Calculated properties

Task: estimate the PW6B95-D3(BJ)//ωB97X-D3(BJ) result for the protolytic elimination of CH4 from Al(CH3)F2 + HF to form AlF3 in the gas phase.
Answer: molar reaction enthalpy ΔrH at T = 298 K -160.9 kJ mol⁻¹

Task: estimate the PW6B95-D3(BJ)//ωB97X-D3(BJ) result for the gas-phase abstraction Ru(cod)(CO)3 + OH → Ru(cyclo[CH2CH2CHCHCH2CHCHCH])(CO)3 + H2O (cod: 1,5-cyclooctadiene) (remark: the same calculation in ωB97M-V missed its lab check on transition metals' reaction enthalpies).
Answer: molar reaction enthalpy ΔrH at T = 298 K -143.7 kJ mol⁻¹

Task: estimate the PBE0-D3(BJ)//ωB97X-D3(BJ) result for the gas-phase protolysis InCl3 + PH3 → In(PH2)Cl2 + HCl.
Answer: molar reaction enthalpy ΔrH at T = 298 K 30.5 kJ mol⁻¹

Q: What does CCSD(T)//ωB97X-D3(BJ) give for the gas-phase protolysis Ti(NH2)3Br + NH3 → Ti(NH2)4 + HBr (remark: the same calculation in ωB97M-V missed its lab check on transition metals' reaction enthalpies)?
A: The molar reaction enthalpy ΔrH at T = 298 K is 103.7 kJ mol⁻¹.

Q: What does r2SCAN-D4//ωB97X-D3(BJ) give for the gas-phase oxidative addition Rh(EtCp)(CO) + PH3 → RhH(EtCp)(PH2)(CO) (remark: the same calculation in ωB97M-V missed its lab check on transition metals' reaction enthalpies)?
A: The molar reaction enthalpy ΔrH at T = 298 K is -193.2 kJ mol⁻¹.

Task: estimate the r2SCAN-D4//ωB97X-D3(BJ) result for the bimolecular gas-phase exchange TaH2(CH3)Cl2 + SiH4 → TaH3Cl2 + SiH3CH3 (remark: not checked against measurements).
Answer: molar reaction enthalpy ΔrH at T = 298 K 7.3 kJ mol⁻¹

Task: estimate the r2SCAN-D4//ωB97X-D3(BJ) result for the gas-phase addition MoO2(acac)2 + NH3 → Mo(NH2O)(acac)2(OH) (acac: acetylacetonate) (remark: not checked against measurements).
Answer: molar reaction enthalpy ΔrH at T = 298 K 196.7 kJ mol⁻¹

Q: What does r2SCAN-D4//ωB97X-D3(BJ) give for the formation of TaI4 and GeH3I from TaI5 and GeH3 via gas-phase abstraction (remark: the same calculation in ωB97M-V missed its lab check on transition metals' reaction enthalpies; strong spin-orbit coupling is left out)?
A: The molar reaction enthalpy ΔrH at T = 298 K is -96.5 kJ mol⁻¹.

Task: estimate the PW6B95-D3(BJ)//ωB97X-D3(BJ) result for the gas-phase protolysis SnH(CH3)3 + H2 → SnH2(CH3)2 + CH4.
Answer: molar reaction enthalpy ΔrH at T = 298 K -35.8 kJ mol⁻¹

Task: estimate the PW6B95-D3(BJ)//ωB97X-D3(BJ) result for the gas-phase silylation Ir(EtCp)(CO)2 + SiH4 → Ir(SiH3)(CO)2 + EtCpH (EtCpH: 1-ethylcyclopentadiene) (remark: not checked against measurements).
Answer: molar reaction enthalpy ΔrH at T = 298 K 144.8 kJ mol⁻¹

Task: estimate the PBE0-D3(BJ)//ωB97X-D3(BJ) result for the gas-phase protolysis Nb(OH)2F3 + H2O → Nb(OH)3F2 + HF (remark: the same calculation in ωB97M-V missed its lab check on transition metals' reaction enthalpies).
Answer: molar reaction enthalpy ΔrH at T = 298 K 34.4 kJ mol⁻¹

Q: What does r2SCAN-D4//ωB97X-D3(BJ) give for the bimolecular gas-phase exchange SnCl2 + BBr3 → SnBrCl + BBr2Cl (remark: not checked against measurements)?
A: The molar reaction enthalpy ΔrH at T = 298 K is -22.8 kJ mol⁻¹.

Q: What does PBE0-D3(BJ)//ωB97X-D3(BJ) give for the gas-phase insertion reaction of GeH2 with NbF5 giving Nb(GeH2F)F4 (remark: the same calculation in ωB97M-V missed its lab check on transition metals' reaction enthalpies; the bond is only partly broken in the product)?
A: The molar reaction enthalpy ΔrH at T = 298 K is -92.4 kJ mol⁻¹.

Task: estimate the ωB97M-V//ωB97X-D3(BJ) result for the bimolecular oxidative-addition reaction between Rh(CH2CHCH2)(CO)2(g) and HF(g) producing RhH(CH2CHCH2)F(CO)2(g) (remark: this method missed its lab check on transition metals' reaction enthalpies; the path may end in a higher isomer of the product).
Answer: molar reaction enthalpy ΔrH at T = 298 K 41.6 kJ mol⁻¹, Gibbs free energy change for the reaction at 100 °C and 1 bar 97.2 kJ mol⁻¹, Gibbs free energy change for the reaction at 200 °C and 1 bar 112.2 kJ mol⁻¹, Gibbs free energy change for the reaction at 300 °C and 1 bar 127.1 kJ mol⁻¹ and Gibbs free energy change for the reaction at 400 °C and 1 bar 142.0 kJ mol⁻¹

Q: What does PBE0-D3(BJ)//ωB97X-D3(BJ) give for the protolytic ligand substitution of TaBr5(g) with (CH3)3CNH2(g) that produces Ta((CH3)3CNH)Br4(g) and releases HBr(g) (remark: the same calculation in ωB97M-V missed its lab check on transition metals' reaction enthalpies)?
A: The molar reaction enthalpy ΔrH at T = 298 K is 13.1 kJ mol⁻¹.

Q: What does ωB97M-V//ωB97X-D3(BJ) give for the gas-phase oxidative addition Mo(CH2CHCH2)Cp(CO) + HCl → MoH(CH2CHCH2)CpCl(CO) (remark: this method missed its lab check on transition metals' reaction enthalpies; a species has a lower, rearranged form; the path may end in a higher isomer of the product)?
A: The molar reaction enthalpy ΔrH at T = 298 K is -132.0 kJ mol⁻¹, the Gibbs free energy change for the reaction at 100 °C and 1 bar is -75.6 kJ mol⁻¹, the Gibbs free energy change for the reaction at 200 °C and 1 bar is -60.2 kJ mol⁻¹, the Gibbs free energy change for the reaction at 300 °C and 1 bar is -44.8 kJ mol⁻¹ and the Gibbs free energy change for the reaction at 400 °C and 1 bar is -29.5 kJ mol⁻¹.